First-principles data

Crystal	System	Theory	Remark	Result
cleavage of the Si–C bond in Si(CH$_2$SiH$_3$)(OH)$_2$-CH$_2$SiH$_3$ (model cluster for SiC or SiCO) by aqueous HF$_2$⁻	3 further explicit waters, etchant at 1 mol/L, associative path	ωB97M-V/C-PCM//B3LYP-D4	this method missed its lab check	ΔG(separated reactants → reactant complex) at 25 °C 13.6 kJ/mol; Gibbs free energy of the first transition state (Si-F bond formation) relative to the separated reactants at 25 °C 71.4 kJ/mol; ΔG(INT) vs. separated reactants (adduct, 25 °C) 50.5 kJ/mol; Gibbs free energy change from the separate reactants to transition state 2 (Si–C bond rupture with 3 H transfers) at 25 °C 145.6 kJ/mol; ΔG(separated reactants → product complex) at 25 °C -81.2 kJ/mol
the aqueous oxidation of the Si-H bond of Si(OSiH3)3-H (a cluster model of silicon's native oxide) by H2O2	3 further explicit waters, etchant at 1 mol/L, multistep oxidation	LC-ωPBE-D3(BJ)/SMD//B3LYP-D4	this method missed its lab check	ΔG(separated reactants → reactant complex) at 25 °C 37.2 kJ/mol; ΔG(INT) vs. separated reactants (adduct, 25 °C) 86.1 kJ/mol; TS2 free energy relative to the sum of the isolated reactants (H-O forms as Si-H and O-O break with H transfer, T = 25 °C) 143.9 kJ/mol; ΔG(separated reactants → product complex) at 25 °C -425.3 kJ/mol
the aqueous cleavage of the Si-H bond of SiH2(SiH3)-H (a cluster model of silicon) by HF2⁻	3 further explicit waters, etchant at 1 mol/L, associative path	DLPNO-CCSD(T)/CBS//B3LYP-D4 plus ωB97M-V/SMD solvation	this method missed its lab check	ΔG(separated reactants → reactant complex) at 25 °C 32.0 kJ/mol; free energy of activation from the separated reactants to the first transition state at 25 °C (Si–F bond formation with 2 hydrogen transfers) 78.9 kJ/mol; ΔG(INT) vs. separated reactants (adduct, 25 °C) 71.5 kJ/mol; ΔG(separated reactants → TS2) for Si–H bond cleavage with transfer of H at 25 °C 81.5 kJ/mol; ΔG(separated reactants → product complex) at 25 °C -51.4 kJ/mol
aqueous-phase Ge-O bond scission by HF in the SiGe oxide model cluster Ge(OH)$_3$-OSiH$_3$	3 further explicit waters, etchant at 1 mol/L, associative path	ωB97M-V/SMD//B3LYP-D4	this method missed its lab check	ΔG(separated reactants → reactant complex) at 25 °C 22.9 kJ/mol; free energy of activation from the separated reactants to the first transition state at 25 °C (Ge–F bond formation with 2 hydrogen transfers) 34.7 kJ/mol; relative free energy ΔG of the adduct IM1 at 25 °C (separated reactants taken as zero) 20.5 kJ/mol; relative free energy at 25 °C of the adduct formed as the second intermediate, with the sum of the isolated reactants set to zero 20.5 kJ/mol; TS3 free energy vs. free reactants (Ge-O bond rupture, 25 °C) 27.2 kJ/mol; ΔG(separated reactants → product complex) at 25 °C 23.7 kJ/mol